With transition-state theory on optB88-vdW//r2SCAN+rVV10, we obtain for the reaction [C4H9S]* + RuCpEt(CO)2 → [C4H9S]Ru(C5H5)Et(CO)* + CO (RuCpEt(CO)2 = dicarbonyl(cyclopentadienyl)(ethyl)ruthenium) at a full inhibitor layer of butanethiol (bound by BuSH → C4H9S* + ½ H2; 5.6 per nm²), less one molecule per cell, on bare TiN(100) (1.78 nm² cell, gas at 10 Pa) (remark: not checked against measurements; a higher saddle may lie on the way; from a constrained structure, not a true saddle; its electronic state is in doubt; other bonds change too; the reference layer relaxed to a lower form; with estimated vibrations) a log10 of the reverse rate constant in s⁻¹ at 250 °C of 4.0.